Calculated properties

Crystal & System & Theory & Remark & Result \\
\hline
Si(110) covered with hydrogen except at the reacting site & band of the wag of BH2 bonded to Si (one mode per cell) at the reacting site after the step BH3(g) → BH2* + H* (at two bonded surface atoms (bare Si and bare Si)), cell area 1.3 nm² & PBEsol & the product may have lower forms & harmonic vibrational frequency 777 cm-1 \\
Mn substituting for Si at the (011) twin boundary in C54 TiSi2 & 0.88 solute atoms per nm², with a the shortest axis and c the longest & r²SCAN + Landauer transport & this method missed its lab check on pure metals' clean boundaries; what a magnetic solute adds depends strongly on the functional; the functionals differ on the solute's moment; may not be converged & specific resistance for spin-up electrons 2.31 fΩ m²; spin-resolved specific resistance (spin down) 1.98 fΩ m² \\
β-Si$_3$N$_4$(0001) with NH$_2$ and NH coverages of 6.0 and 6.0 nm⁻² & band of the scissor of NH2 bonded to Si (7 modes per cell) at the reacting site before the step N-H* + MoF6 → N-MoF5* + HF, cell area 1.5 nm² & PBEsol & not checked against measurements & I$_{IR}$ per cell (E ⊥ surface) 210 km/mol \\
CH$_3$C(CH$_2$)CH$_3$* + O* -> CH$_3$C(CH$_2$)CH$_2$* + OH* on Mo (321) & - & harmonic transition-state theory on optB88-vdW//rev-vdW-DF2 & the same calculation in rev-vdW-DF2 missed its lab check on barriers & base-10 logarithm of the per-site forward rate constant in s⁻¹ at 200 °C and unit coverages 0.9; base-10 logarithm of the per-site forward rate constant in s⁻¹ at 300 °C and unit coverages 2.9; base-10 logarithm of the per-site forward rate constant in s⁻¹ at 400 °C and unit coverages 4.3; base-10 logarithm of the per-site reverse rate constant in s⁻¹ at 300 °C and unit coverages 2.1 \\
amorphous In-Ga-Zn oxide (In:Ga:Zn = 2:1:1) & O atom (bonded to 2 In and 1 Ga; 2.39 Å from the defect) at interstitial H (charge +1; as a hydroxyl; nearest metals In at 2.6 Å, In at 2.7 Å, In at 2.7 Å, Zn at 2.8 Å and Ga at 3.2 Å) & LAK on r²SCAN geometries & such values missed their lab check; a learned potential made the glass & ¹⁷O quadrupole coupling constant (C_Q) 3.87 MHz \\
a-InZnO (In:Zn = 1:3) & Zn atom (bonded to 3 O and 1 H; to 4 O without the defect; 1.66 Å from the defect) at an O vacancy holding one H (charge +1; as H on metal; the missing O was bonded to 1 In and 3 Zn; nearest metals Zn at 1.7 Å, In at 2.1 Å, Zn at 2.2 Å, Zn at 2.5 Å and Zn at 3.1 Å) & r2SCAN & not checked against measurements; a learned potential made the glass; without the cell's charged background, about 0.2 eV higher per unit of positive charge; with the core hole its sign may differ & initial-state Zn 1s core-level binding energy shift relative to the Zn average in the defect-free film 0.70 eV; initial-state contribution to the Zn 1s binding energy shift, referenced to the same atom with no defect present 0.36 eV \\
Al,Nb-codoped polar orthorhombic HfO$_2$ (Pca2₁) with 6.25% Al and 6.25% Nb on the cation sites & fully relaxed at zero stress, one Hf$_{28}$Al$_2$Nb$_2$O$_{64}$ special quasirandom structure, uniform switching path that exchanges the polar and spacer layers & r2SCAN & not checked against measurements & polarization switching barrier 27.9 meV per formula unit; ΔE(reversed − initial), same dopant site occupancy 9.3 meV per formula unit; P$_s$ along c (ΔP/2) 45.9 μC/cm2 \\
AlHI$_2$ adsorbate on the aluminum-terminated (001) face of θ-CuAl$_2$ & - & detailed balance with unit sticking on r²SCAN+rVV10//rev-vdW-DF2 & the same calculation in rev-vdW-DF2 missed its lab check on binding energies & log10(k$_{des}$/s⁻¹) at 200 °C -4.9; log10(k$_{des}$/s⁻¹) at 300 °C -1.1; log10(k$_{des}$/s⁻¹) at 400 °C 1.6 \\